Calculated properties

At the r²SCAN+rVV10 level, C14H11EuN2O11 (P-1) shows an average QTAIM charge of N of -1.31 e, an average QTAIM charge of H of 0.45 e, an average QTAIM charge of Eu of 2.22 e, an average QTAIM charge of C of 0.66 e and an average QTAIM charge of O of -1.26 e.
According to r2SCAN meta-GGA, La2AgAl3 (P63/mmc) has an average QTAIM charge of La of 1.07 e, an average QTAIM charge of Ag of -1.24 e and an average QTAIM charge of Al of -0.30 e.
According to r2SCAN meta-GGA, cubic TmH2 has an average QTAIM charge of Tm of 1.67 e and an average QTAIM charge of H of -0.83 e.
According to r2SCAN meta-GGA, LaMg3Zn (P21/m) has an average QTAIM charge of La of 1.08 e, an average QTAIM charge of Mg of 0.47 e and an average QTAIM charge of Zn of -2.49 e.
At the r²SCAN+rVV10 level, Cs(C2HO4)(C2H2O4)·2H2O (P-1) shows an average QTAIM charge of Cs of 0.92 e, an average QTAIM charge of H of 0.65 e, an average QTAIM charge of C of 1.75 e and an average QTAIM charge of O of -1.25 e.
At the r2SCAN meta-GGA level, Ca2AuZnSn2 (P-6m2) shows an average QTAIM charge of Ca of 1.41 e, an average QTAIM charge of Au of -1.21 e, an average QTAIM charge of Zn of -0.26 e and an average QTAIM charge of Sn of -0.68 e.
According to r2SCAN meta-GGA, Mg2NiAu (P4/mmm) has an average QTAIM charge of Mg of 1.59 e, an average QTAIM charge of Ni of -1.20 e and an average QTAIM charge of Au of -1.98 e.
According to r²SCAN+rVV10, NH4SbO2 (P21/c) has an average QTAIM charge of N of -1.27 e, an average QTAIM charge of H of 0.50 e, an average QTAIM charge of Sb of 1.85 e and an average QTAIM charge of O of -1.30 e.
At the r²SCAN+U+rVV10 level, NaFeBr4 (Pnma) shows an average QTAIM charge of Na of 0.89 e, an average QTAIM charge of Fe of 1.41 e and an average QTAIM charge of Br of -0.58 e.
According to r2SCAN meta-GGA, Ge2OF5 (C2/m) has an average QTAIM charge of Ge of 2.47 e, an average QTAIM charge of O of -1.26 e and an average QTAIM charge of F of -0.74 e.
According to r2SCAN meta-GGA, Sr2MgIn (P4/mmm) has an average QTAIM charge of Sr of 1.21 e, an average QTAIM charge of Mg of -0.73 e and an average QTAIM charge of In of -1.70 e.
According to r²SCAN+U, MgFe(SeO4)2 (I-4m2) has an average QTAIM charge of Mg of 1.81 e, an average QTAIM charge of Fe of 1.60 e, an average QTAIM charge of Se of 2.98 e and an average QTAIM charge of O of -1.17 e.
At the r2SCAN meta-GGA level, LaPdAl4Ge2 (R-3m) shows an average QTAIM charge of La of 1.50 e, an average QTAIM charge of Pd of -3.78 e, an average QTAIM charge of Al of 1.70 e and an average QTAIM charge of Ge of -2.26 e.
At the r2SCAN meta-GGA level, YPdGa2Al (I-4m2) shows an average QTAIM charge of Y of 1.68 e, an average QTAIM charge of Pd of -1.11 e, an average QTAIM charge of Ga of -1.02 e and an average QTAIM charge of Al of 1.48 e.
According to r²SCAN+rVV10, La2AgAs (Cmcm) has an average QTAIM charge of La of 1.45 e, an average QTAIM charge of Ag of -1.13 e and an average QTAIM charge of As of -1.76 e.
According to r²SCAN+U, BaCoPuO5 (C2/c) has an average QTAIM charge of Ba of 1.63 e, an average QTAIM charge of Co of 1.39 e, an average QTAIM charge of Pu of 2.68 e and an average QTAIM charge of O of -1.14 e.